Calculated properties

Within harmonic transition-state theory on r2SCAN+rVV10//rev-vdW-DF2, Ru(PF2)2(PF3)* → Ru(PF2)(PF3)* + PF2* on Ru(0001) (remark: the same calculation in rev-vdW-DF2 missed its lab check on barriers; a ligand is bound by another atom than usual) is found to have a log10 of the forward rate constant in s⁻¹ at 200 °C of 2.8, a log10 of the forward rate constant in s⁻¹ at 300 °C of 4.6 and a log10 of the forward rate constant in s⁻¹ at 400 °C of 5.9.
Within harmonic transition-state theory on optB88-vdW//rev-vdW-DF2, H–I bond scission of HI* to H* + I* over W(110) (remark: the same calculation in rev-vdW-DF2 missed its lab check on barriers; the saddle is mainly another motion than the bond's breaking) is found to have a log10 of the forward rate constant in s⁻¹ at 200 °C of 12.5, a log10 of the forward rate constant in s⁻¹ at 300 °C of 12.5, a log10 of the forward rate constant in s⁻¹ at 400 °C of 12.6, a log10 of the site-normalized backward rate constant in s⁻¹ at unit coverages, 300 °C of -7.5 and a log10 of the reactive uptake coefficient per gas-surface collision at T = 300 °C of 0.0.
dissociation of adsorbed Ir(cyclo[CCHCHCHCH])(CH2CHCHCH2) into Ir(CH2CHCHCH2)* and cyclo[CCHCHCHCH]* on Ir(111) was studied in harmonic transition-state theory on optB88-vdW//rev-vdW-DF2 (remark: the same calculation in rev-vdW-DF2 missed its lab check on barriers; the saddle has no imaginary mode on a rigid slab), where its log10 of the forward rate constant in s⁻¹ at 200 °C equals 2.3, its log10 of the forward rate constant in s⁻¹ at 300 °C equals 4.3, its log10 of the forward rate constant in s⁻¹ at 400 °C equals 5.7 and its log10 of the site-normalized backward rate constant in s⁻¹ at unit coverages, 300 °C equals 9.3.
Within harmonic transition-state theory on optB88-vdW//rev-vdW-DF2, the reaction CHCHCHCHCHCO* → CCHCHCHCHCO* + H* on Rh(111) (remark: the same calculation in rev-vdW-DF2 missed its lab check on barriers) is found to have a log10 of the forward rate constant in s⁻¹ at 200 °C of 9.9, a log10 of the forward rate constant in s⁻¹ at 300 °C of 10.5, a log10 of the forward rate constant in s⁻¹ at 400 °C of 10.9 and a log10 of the site-normalized backward rate constant in s⁻¹ at unit coverages, 300 °C of 8.2.